Computed values

| Compound | Symmetry | Functional | Result | measured |
|---|---|---|---|---|
| YbGeF6 | R-3 | DFT (r2SCAN) | volumetric mass density 5.05 g cm⁻³; formation energy with respect to competing phases 99 meV atom⁻¹; atomisation energy per atom 4.61 eV atom⁻¹ | - |
| Sr2HfGeO6 | I4/m | DFT (r2SCAN) | volumetric mass density 7.06 g cm⁻³; formation energy with respect to competing phases 7 meV atom⁻¹; atomisation energy per atom 6.17 eV atom⁻¹ | - |
| LiAlSi2As4 | I-4 | DFT (r2SCAN) | volumetric mass density 3.75 g cm⁻³; formation energy with respect to competing phases 18 meV atom⁻¹; atomisation energy per atom 3.61 eV atom⁻¹ | - |
| TlCa7W8O32 | P-4 | r2SCAN+U+rVV10 | volumetric mass density 6.61 g cm⁻³; formation energy with respect to competing phases 20 meV atom⁻¹ | - |
| La7BiO12 | Pa-3 | r2SCAN+rVV10 | volumetric mass density 6.30 g cm⁻³; formation energy with respect to competing phases 42 meV atom⁻¹; atomisation energy per atom 6.72 eV atom⁻¹ | - |
| T′-phase CuLa2O4 | - | r2SCAN+U+rVV10 | volumetric mass density 6.75 g cm⁻³; formation energy with respect to competing phases -14 meV atom⁻¹ | CuLa2O4 (Cmce): density = 7.03 g/cm³ (single crystal, annealed in N2) |
| Ca7Re8O32 | P-4 | DFT (r2SCAN) | volumetric mass density 5.98 g cm⁻³; formation energy with respect to competing phases 12 meV atom⁻¹; atomisation energy per atom 5.83 eV atom⁻¹ | - |
| Mn2O3 | Pbca | r2SCAN+U | volumetric mass density 4.94 g cm⁻³; formation energy with respect to competing phases -12 meV atom⁻¹ | density = 4.89 g/cm³ (α, 298 K) |
| OsNi21O22 | P-1 | r2SCAN+U | volumetric mass density 7.25 g cm⁻³; formation energy with respect to competing phases 93 meV atom⁻¹ | - |
| Ir2MgP2 | I4/mmm | DFT (r2SCAN) | volumetric mass density 10.45 g cm⁻³; atomisation energy per atom 5.06 eV atom⁻¹; Fermi-level density of states 0.364 per eV per atom | - |
| AcSi2 | I41/amd | r2SCAN+rVV10 | volumetric mass density 6.61 g cm⁻³; formation energy with respect to competing phases -44 meV atom⁻¹; atomisation energy per atom 5.12 eV atom⁻¹; Fermi-level density of states 0.39 per eV per atom | - |
| CdPoO3 | R-3 | DFT (r2SCAN) | volumetric mass density 8.40 g cm⁻³; formation energy with respect to competing phases 25 meV atom⁻¹; atomisation energy per atom 3.50 eV atom⁻¹ | - |
| SiO2 | C2/m | DFT (r2SCAN) | volumetric mass density 2.32 g cm⁻³; formation energy with respect to competing phases 26 meV atom⁻¹; atomisation energy per atom 6.45 eV atom⁻¹ | SiO2 (hexagonal): density = 2650 kg/m³ (298 K); SiO2 (phase not stated): cohesive energy = 6.24 eV per atom (atomization enthalpy at 298 K, from measured heats, thermochemical cycle) |
| Ti11FeO24 | Immm | r2SCAN+U | volumetric mass density 4.27 g cm⁻³; formation energy with respect to competing phases 30 meV atom⁻¹ | - |
| Y3C4 | P4/mnc | DFT (r2SCAN) | volumetric mass density 4.96 g cm⁻³; formation energy with respect to competing phases -8 meV atom⁻¹; atomisation energy per atom 6.59 eV atom⁻¹; Fermi-level density of states 0.20 per eV per atom | - |
| W2Ta2Sc3KO16 | P2/c | DFT (r2SCAN) | volumetric mass density 6.46 g cm⁻³; formation energy with respect to competing phases 13 meV atom⁻¹; atomisation energy per atom 6.85 eV atom⁻¹ | - |